With r2SCAN, we obtain for diffusion of the pair of substitutional Mg and a vacancy on Ni sites along the (110) twin boundary in MnP-type NiSi (remark: not checked against measurements; the defect's lowest form includes an antisite, and might come apart; a path might leave an antisite behind) a migration barrier (along [001]) of 2.26 eV, a migration barrier (along [1-10]) of 2.26 eV, a migration barrier in the easiest direction minus the bulk's of -0.13 eV and a migration barrier in the easiest direction minus the bulk's, plus the segregation energy of -1.75 eV.